[DFT (r2SCAN)] Zn3IrBa [Imma]: small-sphere absorption in water over the 400–700 nm range = 17 μm²/μm³, small-sphere absorption in water over the 700–1350 nm range = 11 μm²/μm³
[r2SCAN+rVV10] Ta3TeI4Br3 [P3m1]: iodine 5p occupation number per atom = 5.2, normalized first moment of the occupied I 5p projected density of states about the VBM = -2.91 eV, bromine 4p occupation number per atom = 5.2, normalized first moment of the occupied Br 4p projected density of states about the VBM = -4.47 eV
[r2SCAN+U+rVV10] AuMnRbCl6 [C2]: me* = 4.60 mₑ
[r2SCAN+U+rVV10] WCsOBr4 [C2]: absolute local spin moment on W including SOC = 0.34 μB